First-principles data

tetragonal Ni3ZnAl2 in P4/mmm, No. 123 by MACE-MPA-0 (machine-learned potential) → G_H 56.71 GPa, E_Hill 151.7 GPa, elastic modulus C11 183.7 GPa, elastic modulus C12 141.8 GPa, elastic modulus C13 142.3 GPa, elastic modulus C33 179.3 GPa
monoclinic Be2HgZnS4 in Cm, No. 8 by MACE-MPA-0 (machine-learned potential) → G_H 32.25 GPa, E_Hill 84.05 GPa, Hill-averaged Poisson ratio 0.303, longitudinal wave speed c_L in a polycrystal 4.997 km s⁻¹, isotropic aggregate V_S 2.655 km s⁻¹, elastic-constant Debye temperature T_D 332.8 K